HfTi2Ga2 (100) in P4/mbm, tetragonal, 14.4 Å film | HISS (remark: doubtful: it includes the strain energy of another functional's geometry) | surface energy γ 2.27 J/m^2
Zr3TaC2N2 (11-20) in R-3m, rhombohedral, 8.0 Å film | PET-OMAD-S (machine-learned potential) | surface energy γ 3.19 J/m^2
NbPdGe in P-62m, neutral Ge-on-Pd antisite, 27-atom cell | TM | density of states N(E) averaged over approximately EF ± 0.4 eV 0.640 states/eV per atom
BaO2 in Cmce, orthorhombic, neutral Ba vacancy (site 1 of 2), 24-atom cell, O-rich | HSE06 (remark: doubtful: it includes the strain energy of another functional's geometry) | defect formation enthalpy ΔHf 1.45 eV
YMnPt6 in P4/mmm, tetragonal, Fe incorporated on the Pt sublattice (next to 8 Pt and 4 Y), 1 in 24 | HSE06 (remark: doubtful: it includes the strain energy of another functional's geometry) | substitutional energy 0.65 eV
Rh2Sn (110) in Pnma, orthorhombic, 8.4 Å film | PBEsol | surface energy γ 1.89 J/m^2
CsCl-type CoSi, Mn incorporated on the Si sublattice, 1 in 16 | PBEsol+DMFT | largest paramagnetic-state d-shell local moment at long times 3.305 μ_B | maximum short-time (τ = 0) d-shell moment 3.493 μ_B
TaNiAl2 in P4/mmm, tetragonal | PBEsol+DMFT | largest paramagnetic-state d-shell local moment at long times 0.040 μ_B | maximum short-time (τ = 0) d-shell moment 0.917 μ_B | quasiparticle mass enhancement factor m*/mb 1.055
Cs4TeHI (100) in I4mm, tetragonal, 5.6 Å film | HSEsol | electron affinity χ 0.71 eV
Ru2RhAl3 in P4/mmm, tetragonal | MS-B86bl | density of states N(E) averaged over approximately EF ± 0.4 eV 0.567 states/eV per atom
BaMgAgGa in R3m, rhombohedral, neutral Mg on the Ag site, 32-atom cell, from the pure elements | PBEsol | defect formation enthalpy ΔHf 0.59 eV
Ru2AgCu3 in Amm2 | SevenNet-0 (machine-learned potential) | cell volume per atom 13.9 Å³/atom